DFT results

r2SCAN+rVV10 shifted to the HSE06 gap run on AgI4 (P1) finished: optical absorption coefficient for vertical transitions at a wavelength of 589 nm = 3.6 per μm
r²SCAN run on Ca₂IrZn (Amm2) finished: iridium electric field gradient (V_zz) = 8.16 ×10²¹ V/m², asymmetry parameter η of the Ir EFG tensor = 0.40, modulus of the iridium nuclear quadrupole coupling e²Qq/h = 161 MHz, highest pure quadrupole resonance frequency of iridium = 82.6 MHz
r²SCAN run on Sr₂IrAl₃ (P6₃/mmc) finished: iridium electric field gradient (V_zz) = -12.9 ×10²¹ V/m², asymmetry parameter η of the Ir EFG tensor = 0.00
r²SCAN run on Zr₂IrPt₃Si₄ (P4̄m2), Mössbauer hyperfine parameters of 193Ir finished: nuclear quadrupole splitting of Ir = -2.32 mm/s, iridium electric field gradient (V_zz) = -15.1 ×10²¹ V/m², asymmetry parameter η of the Ir EFG tensor = 0.00
r2SCAN + spin-orbit coupling run on CoNi (P3̄m1) finished: MAE per unit volume = -0.23 MJ/m³, magnetocrystalline anisotropy energy = -0.015 meV per magnetic atom [expt.: Co0.5Ni0.5 (alloy, Fm-3m): magnetic anisotropy constant = -0.0108 MJ/m³ (293 K, K1; composition in %)]
r²SCAN run on a-Al₀.₈B₀.₂O₁.₅ in contact with GaN (remark: a learned potential made the glass) finished: density of the insulating layer = 2.588 g/cm^3, ion-clamped dielectric constant of the insulator = 2.469
r2SCAN + spin-orbit coupling run on MoCrRhIr (Pmmm) finished: orbital moment of Ir for c-axis magnetisation = 0.003 Bohr magnetons
r2SCAN with HSE06 band edges run on ilmenite-type LiNbO₃, W substitutional on Nb (remark: further charges may be stable) finished: trap level E_t − E_v (+/−) = 4.50 eV, trap depth E_c − E_t (+/−) = 1.00 eV, trap level E_t − E_v (−/3−) = 5.16 eV, trap depth E_c − E_t (−/3−) = 0.34 eV
r²SCAN run on a-Ti₀.₈Zr₀.₂O₂ in contact with GaAs (remark: a learned potential made the glass; this method failed its lab check) finished: density of the insulating layer = 3.674 g/cm^3, ion-clamped dielectric constant of the insulator = 4.590
r2SCAN + spin-orbit coupling run on Zr₂Mn₃Ga (R3̄m) finished: m_orb(Zr) for M ∥ [−0.10 0.10 1] = -0.005 Bohr magnetons, Zr orbital moment for magnetization along [110] = -0.011 Bohr magnetons
r2SCAN + spin-orbit coupling run on SrFe₂Ge₂ (C2/m) finished: MAE per unit volume = 0.16 MJ/m³, magnetocrystalline anisotropy energy = 0.048 meV per magnetic atom
r2SCAN+rVV10 run on Bi₂Te₂Se/WS₂ bilayer finished: interface dipole = -0.027 eV
r²SCAN run on PdSn (P6₃/mmc) finished: light transmittance τ_v of a 10 nm layer = 25 %
r²SCAN run on La2AuAl7 (P-4m2) finished: modulus of the gold nuclear quadrupole coupling e²Qq/h = 177 MHz, highest pure quadrupole resonance frequency of gold = 88.5 MHz
r2SCAN+rVV10 with HSE06 band edges run on Sr₃In₂P₄ (Pnnm), C substitutional on P, Wyckoff position 4g (0.24, 0.57, 0), chemical potential limit giving the lowest defect formation energy finished: defect formation energy ΔH_D,q (q = +1, E_F = E_V) = 3.10 eV
r²SCAN run on Rb3AuSi4 (Pmmn) finished: gold electric field gradient (V_zz) = -49.7 ×10²¹ V/m², asymmetry parameter η of the Au EFG tensor = 0.11, modulus of the gold nuclear quadrupole coupling e²Qq/h = 658 MHz, highest pure quadrupole resonance frequency of gold = 329 MHz
r²SCAN run on La6Ni2Ir (P21/c) finished: modulus of the iridium nuclear quadrupole coupling e²Qq/h = 221 MHz, highest pure quadrupole resonance frequency of iridium = 115 MHz
r2SCAN + spin-orbit coupling run on Fe4Ni5Pd2 (C2/m) finished: m_orb(Pd) for M ∥ [0.10 0 1] = 0.024 Bohr magnetons, Pd orbital moment for magnetization along the b axis = 0.023 Bohr magnetons
r2SCAN+rVV10 run on Au₂BiSb₂ (R3̄m), Mössbauer hyperfine parameters of 197Au finished: nuclear quadrupole splitting of Au = 2.29 mm/s, gold electric field gradient (V_zz) = 21.6 ×10²¹ V/m², asymmetry parameter η of the Au EFG tensor = 0.00
HSE06 + spin-orbit coupling run on ZnO (P6₃mc), hole transport finished: Seebeck coefficient α for a doping density of 1e+18/cm³ at room temperature = 647 μV/K, Seebeck coefficient α for a doping density of 1e+19/cm³ at room temperature = 449 μV/K, Seebeck coefficient α for a doping density of 1e+20/cm³ at room temperature = 256 μV/K, Seebeck coefficient α for a doping density of 1e+21/cm³ at room temperature = 95 μV/K
r2SCAN+rVV10 with HSE06 band edges run on TlDySe2 (R-3m), Mn on Dy's site, in the growth that favours it most (remark: further charges may be stable) finished: midgap formation energy = -0.50 eV
r²SCAN run on Be2TeSe (I-42d) finished: n (E ⊥ c) = 2.514, refractive index n_c (E ∥ c) = 2.518
r²SCAN run on GdWO₄Br (P1̄), temp. 300 K finished: lattice contribution to the thermal conductivity parallel to a = 0.97 W/mK, b-direction phonon thermal conductivity k_ph = 0.98 W/mK, c-axis lattice thermal conductivity = 1.0 W/mK
HSE06 + spin-orbit coupling run on BiRe₂O₆ (C2/c) finished: S (undoped, τ ∝ 1/DOS, 300 K) = 2 μV/K